formula	space group	case	theory	remark	result
Lu₆WO₁₂	R3̄	-	r2SCAN	-	enthalpy of formation -3.60 eV per atom
Pt₃Ag₂B	Cmcm	-	r2SCAN+D4	-	enthalpy of formation -0.16 eV per atom
Li₅Ga₄Al₁₁O₁₀N₁₀	Pmc2₁	-	a calculation of effective masses (r2SCAN on HSE06's structure, without spin-orbit coupling)	-	electron DOS mass 0.37 mₑ; density of states effective mass of holes m_dh 2.74 mₑ; direction-averaged hole mass 1.42 mₑ; smallest vertical gap to the next band up among states near the conduction band edge 0.77 eV; m*_e along the lightest axis 0.35 mₑ; maximum directional electron effective mass 0.40 mₑ
MgNi₂Pt₉Zn₄ (021)	Pmmm	-	r2SCAN	-	surface formation energy 1.82 J/m^2
V₃W₁₃SnSb	I4mm	-	r2SCAN	-	ρ 15.62 g/cm³; energy above the lowest-energy combination of other phases 127 meV per atom; crystal binding energy relative to isolated atoms 6.81 eV per atom; DOS at E_F 0.47 per eV per atom
Zn₃AsTe₂	Imm2	-	r2SCAN+rVV10	-	enthalpy of formation -0.32 eV per atom
Bi4Si3S12	I-43d	-	r2SCAN+rVV10	-	ρ 4.65 g/cm³; energy above the lowest-energy combination of other phases 139 meV per atom; crystal binding energy relative to isolated atoms 3.70 eV per atom
Y₂C (diyttrium carbide)	P3̄m1	dilute O impurity	r2SCAN	-	heat of solution of oxygen on the carbon sublattice -6.52 eV; C-site substitutional solution enthalpy of O at solute saturation 0.11 eV; change in supercell volume on replacing one carbon atom with oxygen -8.0 Å³
Ba₂Si₅N₈	Pmn2₁	-	r2SCAN	-	incompressibility 174 GPa
CaMn₃Si₂O₈	Pmn2₁	-	r2SCAN+U	-	incompressibility 118 GPa
HgOS (011̄2)	R3̄m	-	r2SCAN+rVV10	a learned potential puts a cut that couldn't be used 0.06 J/m² lower; the crystal distorts in a learned potential	ionization energy (IE) calculated with a semilocal XC functional 6.78 eV; depth of the conduction band minimum below the vacuum level in semilocal DFT 4.89 eV
3R-tantalum carbosulfide	-	-	r2SCAN	-	enthalpy of formation -1.02 eV per atom